Computed values

formula; symmetry; case; functional; remark; WF [eV]
LiSr2Ge3(0 1 0) surface; Pnnm; 5.9 Å thick; PBEsol; -; 2.46
ZrSnSe4; C2/m; sheet, 1 layer; LDA; -; 5.97
PtNiSi2; P4mm; (110) surface, 6.9 Å film; PBE; -; 5.00
CoAuAl3(11-20) surface; P3m1; 6.1 Å thick; LDA; -; 4.84
HfSeTe; P2/m; free-standing 2D crystal, N = 2 layers; LAK; -; 4.79
Cu3Au-type VIr3(1 1 1) surface; -; 4.4 Å thick; PBEsol; -; 5.14
SrFe2As2 (Sr-122); -; film, in (101) orientation,, thickness t ≈ 8 Å; r2SCAN; doubtful; 3.50
Li5Al4; P-3m1; (11-20) surface, 4.5 Å film; PBE+D3(BJ); -; 3.00
CoB (cobalt monoboride); Pnma; (0 0 1) face, 7.8 Å thick; vdW-DF-cx; -; 5.05
Ge2C3; R3m; free-standing 2D crystal, 1L; r2SCAN; doubtful; 4.75
La3Mg; -; film, in (111) orientation,, approx. thickness 12 Å, Y instead of the outermost La; PBE; -; 3.26
Fe3CoNi2(1 1 0) surface; Pmmm; 6.2 Å thick; PBE; -; 4.85
Pd3In; -; film, in (100) orientation,, thickness ≈ 8 Å, indexed as {110} in the underlying tetragonal cell, Mg substituted for the outermost In; PBE; -; 4.28
alpha-ThSi2-type strontium disilicide(1 1 0) surface; -; 7.8 Å thick; PBEsol+D3(BJ); -; 3.34
Zr2NbC2N(10-10) surface; P-3m1; 11.2 Å thick; r2SCAN+SOC; -; 3.67
MoSTe; R3m; free-standing 2D crystal, N = 2 layers; LDA; doubtful; 6.08